DFT results

| compound | space group | system | method | remark | result |
|---|---|---|---|---|---|
| RhNiCu | P3m1 | - | r²SCAN | - | net spin moment 0.44 Bohr magnetons per atom |
| Y3GaSe2 | Immm | -1% biaxial strain in the (001) plane | HSE | - | volume 24.2 Å³/atom |
| VRh₂Cu | Ama2, orthorhombic | constrained to the VRh₂Pt lattice | GGA-PBEsol | - | ρ(300 K) 63.6 μΩ cm |
| Ir₃InAl₂ | P4/mmm, tetragonal | - | GGA-PBEsol | - | N(E) within ~0.2 eV of EF 0.288 states/eV per atom; arithmetic mean of the Voigt and Reuss shear moduli 101.0 GPa; modulus of elasticity (Hill average) 263.4 GPa; C11 391.1 GPa; C12 122.5 GPa; C13 171.4 GPa |
| CaPdNiP₂ | I-4m2, tetragonal | - | r²SCAN | - | a 4.024 angstrom; c 9.531 angstrom; density 5.749 g/cm³; average nearest-neighbor distance 2.453 angstrom; shortest P–neighbor distance in the first coordination shell 2.227 angstrom; maximum first-shell bond length around phosphorus 2.379 angstrom |
| NaCuC₂ | P4/mmm, tetragonal | - | HSE | - | volume 17.8 Å³/atom |
| Na₅F₄Br | I4/m, tetragonal | - | GGA-PBEsol | - | electron band mass 0.47 m0 |
| CoSnSi | P2₁/m, monoclinic | - | SevenNet-0 (machine-learned potential) | - | volume 16.0 Å³/atom |
| Sr₂Ir₂GaGe | P4mm, tetragonal | - | optB88-vdW | - | minimum optical phonon frequency ω_min at the Γ point (imaginary modes negative) 90.63 1/cm |
| Ga₂Al₂N₃Sb | C2, monoclinic | - | GGA-PBEsol | - | volume 14.2 Å³/atom |
| MgTaRu₂ | Fm-3m, cubic | - | PET-OMAD-S (machine-learned potential) | - | arithmetic mean of the Voigt and Reuss shear moduli 91.05 GPa; modulus of elasticity (Hill average) 237.2 GPa; C11 320.8 GPa; C12 139.6 GPa; C44 91.36 GPa; Hill-averaged Poisson ratio 0.302 |
| Hf₂CuNi | Amm2, orthorhombic | constrained to the Hf₂PtNi lattice | HSE12s | - | N(E) within ~0.2 eV of EF 0.780 states/eV per atom; average Fermi velocity 2.658 10⁵ m/s |
| Pt₅Au | P-62m, hexagonal | constrained to the Pt₅Cu lattice | GGA-PBEsol | - | ρph(300 K) in the ab plane 17.04 μΩ cm; ρph(300 K) along c 22.04 μΩ cm; λ 0.561; mean free path of electrons at room temperature 3.780 nm |
| strontium hexafluorotitanate | R-3m, rhombohedral | - | PET-MAD-S 1.6+D3(BJ) (machine-learned potential) | without LO-TO splitting | highest phonon wavenumber at q = 0 (without LO–TO splitting) 633 1/cm |
| YB₂C₂ | I4/mcm, tetragonal | constrained to the CaB₂C₂ lattice | DFT-LDA | - | N(E) within ~0.2 eV of EF 0.170 states/eV per atom |
| TlSe-type InGaTe2 | I4/mcm | +2% biaxial strain in the (110) plane | r²SCAN | without LO-TO splitting | highest phonon wavenumber at q = 0 (without LO–TO splitting) 221 1/cm |